Calculated properties

When a Sn dopant on a Ti site ($\mathrm{Sn_{Ti}}$) (site 1 of 4) in VTi$_{4}$C$_{2}$N$_{3}$ in R3m (1 in 16) is calculated with SCAN+rVV10, the density of states N(E) averaged over approximately E$_{F}$ ± 0.4 eV is 0.378 states/eV per atom.

When P substituting for S (site 1 of 4) in TiMo3S4Se4 in P3m1 (1 in 16) is calculated with MVS, the density of states N(E) averaged over approximately E$_{F}$ ± 0.4 eV is 0.176 states/eV per atom.

We ran r²SCAN on Ag substituting for Ir (site 5 of 5) in Nb5Ir7 in Pmm2 (1 in 14) and found that its unit cell dimension a is 2.832 angstrom, its lattice parameter b is 13.72 angstrom, its lattice parameter c is 4.841 angstrom, its mean dopant-site bond length (CN = 12) is 2.819 angstrom and its change in cell volume per atom is 0.660 %.

When the (110) surface of Co4NiAl5 in P4/mmm (8.0 Å film) is calculated with PBEsol, the E$_{surf}$ is 2.29 J/m².

When Pb substituting for Y (site 1 of 2) in La3YO6 in R-3 (1 in 4) is calculated with r2SCAN0 (remark: doubtful), the calculated widest band gap in the vicinity of the Fermi level is 2.189 eV.

We ran MACE-MPA-0 (machine-learned potential) on Ga$_{2}$Al$_{4}$FeY$_{2}$ in I4/mmm and found that its Hill shear modulus is 47.37 GPa, its polycrystalline Young's modulus (Hill) is 118.6 GPa, its highest phonon frequency at q = 0 for the cell used in the calculation is 335.9 1/cm, its mixing enthalpy with respect to Fm-3m Y$_{2}$FeGa$_{6}$ and Fm-3m Y$_{2}$FeAl$_{6}$ is 6.250 meV per atom and its isotropic Poisson ratio (VRH) is 0.251.

When Cr5Co in Cmmm is calculated with MEAM (force field), the lowest zone-center optical phonon frequency (negative if imaginary) is 93.99 1/cm.

We ran r²SCAN on the BiScCa$_{2}$O$_{6}$(010) surface in P2$_{1}$/c (5.8 Å film) and found that its ionization energy is 5.98 eV.

When the (100) surface of Au2PdSn in I-4m2 (8.2 Å film) is calculated with LDA, the E$_{vac}$ − E$_{F}$ is 5.03 eV.

We ran HSE06 on a neutral Ga vacancy (VGa) (site 2 of 3) in ordered In$_{0.375}$Ga$_{0.625}$P in Amm2 (32-atom cell) and found that its calculated widest band gap in the vicinity of the Fermi level is 1.609 eV and its calculated highest occupied to lowest unoccupied eigenvalue gap is 0.000 eV.

When InIr$_{2}$O$_{6}$ in P-31m is calculated with r²SCAN, the unit cell dimension a is 5.154 angstrom and the lattice parameter c is 4.558 angstrom.

We ran HISS on a film, in (100) orientation, of Pt$_{5}$Ti (about 10 Å thick, with Ir for the outermost Pt) and found that its E$_{vac}$ − E$_{F}$ is 5.41 eV.

We ran HSE06 on a film, in (10-10) orientation, of AlSr (about 12 Å thick, with Zn for the outermost Al) and found that its calculated band gap is 0.00 eV.

We ran PBEsol on the Sc$_{2}$AsTe(11-20) surface in P6$_{3}$/mmc (5.9 Å film) and found that its E$_{vac}$ − E$_{F}$ is 3.81 eV.

When a neutral interstitial O atom ($\mathrm{O_{i}}$) in ordered Hf$_{0.8}$Zr$_{0.2}$Se$_{1.2}$Te$_{0.8}$ in P3m1 (45-atom cell) is calculated with HSE06+D3(BJ), the density of states N(E) averaged over approximately E$_{F}$ ± 0.4 eV is 0.090 states/eV per atom.

We ran r²SCAN on SnGePb$_{5}$Si in P222 (remark: doubtful: the cell and its end members may not have kept one structure) and found that its mixing enthalpy with respect to P-42m SnGeSi$_{6}$ and P-42m SnGePb$_{6}$ is 92.02 meV per atom.

We ran r²SCAN on W2MnB2 in P4/mbm (remark: not the ground state) and found that its density of states N(E) averaged over approximately E$_{F}$ ± 0.4 eV is 0.336 states/eV per atom, its spin polarization near E$_{F}$ is -7.40 % and its maximum atom-resolved spin moment is 2.582 μ_B.

When AlRh$_{2}$Mo in P4/mmm is calculated with PBEsol, the second-order elastic constant C$_{13}$ is 187.6 GPa, the second-order elastic constant C$_{33}$ is 363.9 GPa, the second-order elastic constant C$_{44}$ is 174.0 GPa, the isotropic Poisson ratio (VRH) is 0.262, the aggregate compressional wave velocity V$_{P}$ is 6.665 km s⁻¹ and the transverse elastic wave velocity in the polycrystal is 3.787 km s⁻¹.

We ran r2SCAN+SOC on the InCuAuY(110) surface in F-43m (9.5 Å film) (remark: doubtful: it includes the strain energy of another functional's geometry) and found that its E$_{surf}$ is 1.14 J/m².

When the Rh$_{2}$BaGeP(100) surface in I4mm (8.0 Å film) is calculated with vdW-DF3-opt1 (remark: doubtful: it includes the strain energy of another functional's geometry), the E$_{surf}$ is 1.33 J/m².

We ran WC on a neutral interstitial H atom ($\mathrm{H_{i}}$) in ordered Mg$_{0.1}$Cd$_{0.1}$Zn$_{0.8}$Te in P1 (40-atom cell, from the pure elements) (remark: doubtful: it includes the strain energy of another functional's geometry) and found that its defect formation energy is 1.64 eV.

When a neutral Sc vacancy (site 1 of 2) in ScAuGa in P-6m2 (36-atom cell, from the pure elements) is calculated with SevenNet-0 (machine-learned potential), the defect formation energy is 1.92 eV.

We ran r2SCAN+D3(BJ) on a nanosheet of Bi$_{5}$SbS$_{3}$Te$_{6}$ in Cm (1 layer) (remark: doubtful) and found that its electron affinity is 4.38 eV.

We ran PET-MAD-S 1.6 (machine-learned potential) on InZnPS in R3m and found that its Hill shear modulus is 30.41 GPa, its polycrystalline Young's modulus (Hill) is 79.06 GPa, its second-order elastic constant C$_{11}$ is 112.3 GPa, its second-order elastic constant C$_{12}$ is 46.13 GPa, its second-order elastic constant C$_{13}$ is 38.07 GPa and its second-order elastic constant C$_{33}$ is 123.5 GPa.

We ran r2SCAN+D3(BJ) on a Sb dopant on a Ge site (SbGe) (next to 2 C and 2 Ge) in Ge$_{4}$SiC in I-4m2 (1 in 20) and found that its substitution energy is 0.80 eV.

When the ordered Mg$_{0.5}$Cd$_{0.25}$Zn$_{0.25}$Te(11-20) surface in R3m (6.7 Å film) is calculated with HISS, the ionization energy is 6.22 eV.

When a Te dopant on a Se site (TeSe) in GeSe$_{2}$ in C2/m (1 in 24) is calculated with PBE0, the calculated widest band gap in the vicinity of the Fermi level is 2.433 eV and the calculated highest occupied to lowest unoccupied eigenvalue gap is 2.433 eV. Experimentally, undoped GeSe2 (amorphous) has an optical gap of 2.2 eV (optical absorption).

When a Hf dopant on a Zr site (HfZr) in AlZr$_{2}$Sc in P4/mmm (25% Hf) is calculated with HSE12, the density of states N(E) averaged over approximately E$_{F}$ ± 0.4 eV is 0.801 states/eV per atom.

We ran PBEsol+DMFT on Ta4Mo in I4/m and found that its largest long-lived d-shell local moment in the paramagnetic state is 0.051 μ_B, its highest instantaneous on-site magnetic moment of the d electrons is 1.700 μ_B and its QP mass enhancement is 1.011.

We ran r²SCAN on the (010) surface of Cd5S3Se2 in Cm (8.4 Å film) and found that its E$_{surf}$ is 0.40 J/m².

When Zn$_{2}$LaSrSi$_{2}$ in P-3m1 is calculated with PET-OMat-S (machine-learned potential) (remark: without LO-TO splitting), the highest optical phonon frequency at Γ is 303 1/cm.

We ran rSCAN on the (0001) surface of hcp Hf in P63/mmc (15.0 Å film) (remark: doubtful: it includes the strain energy of another functional's geometry) and found that its E$_{surf}$ is 1.90 J/m².